DFT results

atomic H adsorbed on Ru/Si-terminated CsCl-type RuSi(110) precovered with 10.3 H per nm², in-plane cell area 0.97 nm² by rev-vdW-DF2 (remark: an adsorbed state may be short-lived) -> d_min(H–Ru), adsorbate H to surface Ru 1.64 angstrom